We ran DFT (r2SCAN) on a Ga atom (bonded to 4 O; 3.38 Å from the defect) at an O vacancy (charge +2; the missing O was bonded to 1 In and 2 Ga; nearest metals Ga at 2.1 Å, Ga at 2.4 Å, Ga at 2.8 Å, In at 3.2 Å and Ga at 3.4 Å) in amorphous In-Ga oxide (In:Ga = 1:2) (remark: not checked against measurements; a learned potential made the glass; includes a lasting rearrangement of the glass; without the cell's charged background, about 0.2 eV higher per unit of positive charge; with the core hole its sign may differ) and found that its ΔEB(Ga 1s, initial state) with respect to the pristine-film Ga average is 0.18 eV and its initial-state ΔBE(Ga 1s) vs. the same atom without the defect is 0.06 eV.

When an O atom (neighbours Ga at 1.84 Å (which has 4 O), Zn at 1.96 Å (3 O), Zn at 2.09 Å (5 O), Zn at 2.23 Å (4 O); 2.83 Å from the defect) at an O vacancy holding one H (charge +1; as H on metal; the missing O was bonded to 1 Ga and 3 Zn; nearest metals Ga at 1.8 Å, Zn at 2.0 Å, Zn at 2.3 Å, Zn at 2.8 Å and Ga at 3.4 Å) in amorphous oxide with a metal composition of In:Ga:Zn = 1:3:6 is calculated with DFT (r2SCAN) (remark: such values missed their lab check; a learned potential made the glass), the ¹⁷O NMR quadrupolar coupling parameter C_Q is -3.64 MHz and the electric field gradient asymmetry parameter is 0.57.

We ran HSE06 ΔSCF on r2SCAN+rVV10 geometries on a surface Zn atom (bonded to 3 O, and to O of the adsorbate; 1.2 Å below the adsorbate-free surface's top heavy atom; one of 2 alike) beside intact adsorbed H2O2 on hydroxylated (0001) slab of wurtzite ZnO (bridging OH: 5.6 nm⁻²) (coverage 0.92 × 10¹⁴ cm⁻²) (remark: the slab has an unscreened polarization field; the slab's own field lowers the top's lines by roughly 0.2 eV against the substrate's; at best metastable, as a reacted form is lower; a bond of the surface opens) and found that its binding energy offset of the zinc 2p3/2 photoemission peak from the substrate's own peak is 0.19 eV.

When tin-doped α-Ga₂O₃ (R-3c), 3.12% Ga-site substitution, 1.3×10²¹ cm⁻³ (neutral dopants in a periodic supercell, undoped r2SCAN lattice parameters) is calculated with DFT (r2SCAN) (remark: not checked against measurements), the average linear lattice strain if the cell were allowed to relax is 0.537 %, the c-axis lattice strain upon cell relaxation is 0.477 %, the strain ⊥ c expected on cell optimisation is 0.567 %, the fractional lattice constant change divided by dopant number density is 4.15 Å3 and the computed strain-induced band-gap shift (dopant lattice strain only) is -0.182 eV.

When an O atom (bonded to 1 Ti at 1.92 Å, 1 Mo at 2.01 Å and 1 Hf at 2.05 Å; bonded to the added Ti; 1.9 Å into the monoclinic HfO2(010) from the electrode's outer plane) at Ti on Hf's site (3.2 Å into the monoclinic HfO2(010) from the electrode's outer plane) in a stack of monoclinic HfO2(010) between Mo(110) electrodes with 5.6 more O per nm² is calculated with DFT (r2SCAN) (remark: one small model of the interface), the oxygen net charge from Bader partitioning of the ground-state density is -1.21 e and the number of screening electrons drawn onto the core-hole atom in states within roughly 1 eV of the Fermi energy is -0.02.

We ran harmonic transition-state theory on RPBE//rev-vdW-DF2 on the reaction SiH₄* → SiH₃* + H* on Ni-terminated δ-Ni₂Si(100) (axes b < a < c) precovered with 5.7 CO per nm² (periodic surface cell of 1.05 square nanometres) (remark: the layer rearranges into a higher form than its reference, and a lower one may exist; no saddle was found on the path) and found that its common logarithm of the rate constant of the back reaction in s⁻¹ per site, at 300 °C and unit coverages is 13.1 and its log10 of the reactive sticking coefficient at 300 °C, neglecting site blocking by the layer is 0.0.

When gaseous GaCl2(OPh) (name: dichloro(phenoxo)gallium) is calculated with binary-encounter-Bethe (BEB) theory on G0W0 levels//ωB97X-D3(BJ) (remark: not checked against measurements), the electron-impact ionisation rate coefficient for Maxwellian electrons at kT = 2 eV is 6.4e-16 m³/s, the electron-impact ionisation rate coefficient for Maxwellian electrons at kT = 3 eV is 5e-15 m³/s, the electron-impact ionisation rate coefficient for Maxwellian electrons at kT = 5 eV is 3.2e-14 m³/s and the electron-impact ionisation rate coefficient for Maxwellian electrons at kT = 10 eV is 1.7e-13 m³/s.

We ran DD-r2SCAN on arsenic on the aluminum site in wurtzite aluminum nitride (overall spin moment 1 μB when the defect charge is -1, 0 μB when it is -2) (remark: one charge is never the lowest (negative U); such barriers missed their lab check, and real ones can be far lower) and found that its classical thermal barrier for electron capture from the 1D configuration-coordinate model, starting charge state -1 is 0.07 eV and its ΔEb for e⁻ capture (Marcus), initial charge state -1 is 0.09 eV.

When B_Si with additional H near the interface of HfO₂/SiO₂ on strained Si₀.₇₅Ge₀.₂₅(001) (strained to Si) (7.3 Å below interface 1 on the Si₀.₇₅Ge₀.₂₅ side, top SiO₂/Si₀.₇₅Ge₀.₂₅(001) interface) is calculated with HISS (remark: one site in one model; not checked against measurements), the energy of reaction for passivation, with the atomic chemical potential fixed by H₂ molecules and EF at the centre of the Si₀.₇₅Ge₀.₂₅ band gap (negative if energy is released) is 0.52 eV.

When one impact of a neutral 75 eV Ar atom on fluorinated m-HfO₂(1̄11) (18.3 F/nm²) (incident along the normal, aimed at a point 0.1 Å from the middle of the widest gap between the top atoms, on a line that passes 1.73 Å from F 1.0 Å above the top and 1.85 Å from F 0.3 Å above the top, slab at 0 K, at the moment of the greatest force on the projectile) is calculated with r2SCAN molecular dynamics (remark: one trajectory, not a mean), the total force on the impinging particle is 187.4 eV/Å, the distance r from the incident particle to the nearest Hf atom is 1.31 Å, the depth z of the projectile (z = 0 at the topmost host atom, z > 0 below) is -0.67 Å and the kinetic energy carried by the projectile is 10.31 eV.

We ran DFT (r2SCAN) on O interstitial in amorphous In-Zn-O (In:Zn = 5:1) (at a site where it rests at charge 0 as a peroxide ion, with O bonded to Zn at 1.98 Å, Zn at 2.05 Å, In at 2.22 Å, and O bonded to Zn at 2.01 Å, In at 2.42 Å, In at 2.44 Å, Fermi level at the conduction band minimum, against ½O2) (remark: a learned potential made the glass; not checked against measurements, and a related check on crystals missed; one site in one model; includes a lasting rearrangement of the glass) and found that its E_f (q = -2) is -0.42 eV.

When the reaction O-H* + GaMe3 → O-GaMe2* + CH4 (first ligand exchange) on α-Al₂O₃(0001), chlorinated, 5.1 terminal Cl plus 5.1 bridging OH per nm² (1.37 nm² simulation cell) is calculated with rev-vdW-DF2//r2SCAN+rVV10 (remark: not checked against measurements), the pre-reaction adsorption energy, negative when bound is -0.35 eV.

We ran HSE06 on r2SCAN geometries on an O atom (bonded to 3 In and 1 Zn; 3.17 Å from the defect) at an O vacancy (charge 0; the missing O was bonded to 1 In and 2 Zn; nearest metals Zn at 1.2 Å, In at 1.8 Å, Zn at 2.5 Å, Zn at 3.3 Å and Zn at 3.3 Å) in amorphous oxide with a metal composition of In:Ga:Zn = 2:1:3 (remark: such values missed their lab check; a learned potential made the glass) and found that its ¹⁷O NMR quadrupolar coupling parameter C_Q is -3.75 MHz.

We ran DFT (PBEsol) on the band of the N-H stretch of NH bonded to three Ti (7 modes per cell) at the reacting site before the step N-H* + MoO2Cl2 → N-MoO2Cl* + HCl on NH-terminated TiN(111), with NH occupying all the next-layer N sites (slab model with a cell area of 0.9 nm²) (remark: such values missed their lab check in r2SCAN+rVV10; an idealized termination) and found that its intensity-weighted band center in the harmonic approximation is 3420 1/cm.

We ran r2SCAN-D4//ωB97X-D3(BJ) on the gas-phase dissociative ionization e⁻ + NbCl5(PMe3) → NbCl4(PMe3) + Cl⁺ + 2 e⁻ (remark: not checked against measurements) and found that its thermochemical threshold Eth(0 K) is 16.20 eV.

We ran r2SCAN+rVV10 on Mg-Zr co-doped wurtzite AlN with 8.33% Mg and 8.33% Zr on the cation sites ((0001) film, biaxial strain ε = +1%, one Al₄₀Mg₄Zr₄N₄₈ quasirandom cell, lowest-lying unconstrained +P to −P path found, 48 f.u.) and found that its volume per cation site (TS) is 22.20 Å3, its c/a ratio at the transition state is 1.556 and its computed electronic band gap (at the transition state) is 2.7 eV.

When manganese on the gallium site next to a vacant nitrogen site in wurtzite gallium(III) nitride (space group P6₃mc) (overall spin moment 3 μB when the defect charge is +2, 4 μB when it is +1) is calculated with HSE06 + one-dimensional multiphonon theory (remark: such values missed their lab check badly, and real capture can be far faster), the hole-capture cross section of the +1 charge state at 300 K, direct multiphonon process is 1.3e-18 cm², the hole-capture cross section of the +1 charge state at 150 K, direct multiphonon process is 3.2e-19 cm², the hole-capture cross section of the +1 charge state at 450 K, direct multiphonon process is 2.3e-18 cm², the Cp (300 K, direct multiphonon capture, defect charge q = +1 before capture) is 1.3e-11 cm³/s and the activation energy of the hole capture cross section near 300 K for charge state +1 is 0.04 eV.

When the displacement of H₂O from [Bi(NH₂OH)(H₂O)₇]³⁺ by NH₂OH to form [Bi(NH₂OH)₂(H₂O)₆]³⁺ in aqueous solution (ligand, in any protonation state: hydroxylamine) is calculated with ωB97M-V/SMD//B3LYP-D4 with no outer waters (remark: this method missed its lab check; the method's mean absolute error on like measurements is 9.3 log units), the log₁₀ K_bind (25 °C) is 2.8 and the standard free energy of reaction (ΔG°_r, 25 °C) is -16.2 kJ/mol.

When an O vacancy near the SiO₂/polar-Al₀.₂₅Ga₀.₇₅N interfaces (interface 1, a-SiO₂ on the metal face of Al₀.₂₅Ga₀.₇₅N(0001), 4.4 Å into the SiO₂, site coordinated by 2 Si) is calculated with hybrid DFT (HSE06) (remark: one site in one model; this method missed its lab check), the isotropic hyperfine coupling constant A_iso of the 29Si nucleus with the most spin density, charge state +1 is -1207.9 MHz.

We ran DFT (r2SCAN) on N on Se's site next to interstitial H in zinc-blende ZnSe (space group F-43m) (in its lowest form at each charge) (remark: not checked against measurements) and found that its Ω_rel at q = 0 is -11.5 Å3, its rate of change of formation energy with (001) in-plane biaxial tensile strain at charge 0 is 39 meV/%, its strain sensitivity of the defect formation energy under [110] uniaxial tensile stress, signed minimum over orientations (q = 0) is 1 meV/% and its highest slope of formation energy vs. tensile strain among defect orientations, uniaxial stress along [110], charge 0 is 38 meV/%.

When I transfer from adsorbed SiI₃ to the Ni/Si-terminated NiSi(010) surface (unit cell with b < a < c) to give SiI₂* and I* is calculated with r2SCAN+rVV10//rev-vdW-DF2 (remark: the same calculation in rev-vdW-DF2 missed its lab check; an adsorbate has partly split), the activation energy from the adsorbed reactant is 0.11 eV.

We ran r2SCAN+rVV10 on a near-interfacial O-DB (backed by 2 Hf, H added) in the amorphous HfO₂/1L-MoS₂ stack (1.2 Å into the a-HfO₂ from interface 2) (remark: one site in one model; this method missed its lab check) and found that its d(O-H), q = 0 is 0.965 Å, its ωe of the O-H stretch, charge state 0 is 3749 1/cm, its anharmonic O–H stretch-mode frequency at charge state 0 is 3570 1/cm, its harmonic ω(O-D) at charge state 0 is 2729 1/cm and its anharmonic O-deuterium stretching vibrational frequency in the 0 charge state is 2634 1/cm.

When the aqueous conversion of [Sc(C4H5O6)(H2O)6]²⁺ (dodecahedral, singlet, ligand bound by 1 alcohol OH and 1 carboxyl O, protonated at alcohol O, carboxyl O and coordinated alcohol O) to [Sc(C4H5O6)(H2O)7]²⁺ (square antiprismatic, singlet, ligand bound by 1 carboxyl O, protonated at alcohol O ×2 and carboxyl O) (balanced by liquid water; ligand, in any protonation state: L-tartrate) is calculated with ωB97M-V/SMD//B3LYP-D4 with no outer waters (remark: not checked against measurements), the ΔG°(25 °C) is 9.7 kJ/mol.

When nitrogen on the carbon site next to a vacant silicon site in 3C-silicon carbide (space group F4̄3m) (3C polytype, charge -1, spin 1, about C3v symmetry, nucleus: Si with 4 C at 1.82 to 1.91 Å, 1.82 Å from the atom with the most spin, mean of 3 alike) is calculated with r2SCAN on HSE06 geometries, the integrated spin magnetization in the atom's Voronoi volume is 0.001 electrons.

When a vacuum-separated Hf₀.₅Zr₀.₅O₂ (211) slab containing 5 cation planes and constructed from the antipolar orthorhombic structure (space group Pbca) ((hkl) in the 10.0 × 5.2 × 5.1 Å cell setting, Hf/Zr ordered in alternate planes, in-plane εxx = εyy = +3%, no adsorbates) is calculated with one-shot HSE06 on r2SCAN+rVV10 orbitals and geometries (remark: not checked against measurements; it may have no barrier to the lower form; only metastable; the k-mesh can miss a band edge), the electron affinity Eea of the termination with the higher vacuum energy, using the bulk conduction band edge is 2.15 eV and the χ (bulk CBM, lower-E_vac side) is 2.07 eV.

We ran r2SCAN+rVV10 on tetragonal ZrO₂:Ca,Ta (P42/nmc, 6.25% Ca and 12.5% Ta relative to all cations) (relaxed lattice parameters and positions (zero stress), one Zr₂₆Ta₄Ca₂O₆₄ SQS, no configurational averaging) (remark: this method missed its lab check) and found that its energy relative to the polar o-phase (Pca2_1) is 20.7 meV per formula unit.

When Pd migration by the vacancy mechanism in IrSi (space group Pnma) (on Si's site, paired with a vacancy of Si, axes b < a < c) is calculated with optB86b-vdW on r2SCAN geometries (remark: the same calculation in r2SCAN missed its lab check; an upper bound), the Ea for diffusion at constant cv is 0.34 eV.

We ran harmonic transition-state theory on r2SCAN+rVV10//rev-vdW-DF2 on Ti(CH₃)₂* + H* → Ti(CH₃)* + CH₄* on Ti₅Si₃(0001) (Si/Ti termination) (remark: the same calculation in rev-vdW-DF2 missed its lab check on barriers; run without spin, with rev-vdW-DF2's change with spin added; the program warned about an electronic state; only an estimate, as no saddle converged) and found that its log10 of the forward reaction rate per site in s⁻¹ at unit coverages and 200 °C is -8.5, its log10 of the forward reaction rate per site in s⁻¹ at unit coverages and 300 °C is -4.6, its log10 of the forward reaction rate per site in s⁻¹ at unit coverages and 400 °C is -1.9 and its common logarithm of the rate constant of the back reaction in s⁻¹ per site, at 300 °C and unit coverages is 7.3.

When an O atom (neighbours Ga at 1.88 Å (which has 4 O), Ga at 1.91 Å (3 O), Ga at 1.95 Å (4 O); 2.7 Å from the defect) at an O vacancy holding one H (charge 0; as H on metal; the missing O was bonded to 3 Ga; nearest metals Ga at 1.9 Å, Ga at 2.1 Å, Ga at 2.1 Å, Ga at 3.1 Å and Ga at 3.6 Å) in amorphous Ga2O3 is calculated with DFT (r2SCAN) (remark: not checked against measurements; a learned potential made the glass; this form is never the stable one in HSE06), the ¹⁷O isotropic hfcc is -128 MHz, the smallest-magnitude principal component of the oxygen-17 hyperfine interaction is -120 MHz, the intermediate-magnitude principal component of the oxygen-17 hyperfine interaction is -121 MHz and the oxygen-17 principal hyperfine parameter A of largest magnitude is -144 MHz.

When the reaction Ru(CH3)Cp(CO)2* → Ru(CH3)(CO)2* + (Cp)* on Ru(0001) precovered with 7.5 NH per nm² (periodic surface cell of 1.59 square nanometres) is calculated with harmonic transition-state theory on RPBE//rev-vdW-DF2 (remark: the layer has a lower arrangement that the search missed; DFT didn't follow the whole path; an earlier saddle may be higher; may be too fast, as any rise to the separated fragments isn't counted), the log10 of the reactive sticking coefficient at 300 °C, neglecting site blocking by the layer is -29.4.

We ran r2SCAN with half a core hole on an O atom (neighbours Ga at 1.80 Å (which has 4 O), Zn at 1.91 Å (4 O), Ga at 1.99 Å (5 O)) in amorphous gallium zinc oxide with an atomic Ga:Zn ratio of 2:1 (melt-quench model no. 3, without defects, 1 eV smearing, energy calibration from the experimental ZnO peak position) (remark: not checked against measurements; a learned potential made the glass) and found that its oxygen K-edge photoabsorption cross section at peak 1 of 3 is 0.98 Mb, its O K-edge XANES peak height (absolute cross section, 2nd of 3 peaks) is 0.80 Mb and its O K-edge absorption cross section at the 3rd of 3 peaks is 0.59 Mb.

When Zr–N bond cleavage in Zr(OH)₃-NH₂ (a cluster model of the oxidized zirconium nitride surface) by F⁻ in aqueous solution (plus 3 explicit H2O, etchant conc. 1 M, route beginning with attachment of the incoming group to the metal) is calculated with ωB97M-V/SMD//B3LYP-D4 (remark: this method missed its lab check; the metal has fewer neighbors than in many solids, so may react far more easily than its film; the metal may hold too few waters; ωB97M-V's barriers on metals are below measured ones), the ΔG‡ at 25 °C (maximum rise in G from the reactants or any prior minimum) is 38.4 kJ/mol and the log10 of the per-bond transition state theory rate in s⁻¹ at 25 °C in 1 M etchant is 6.1.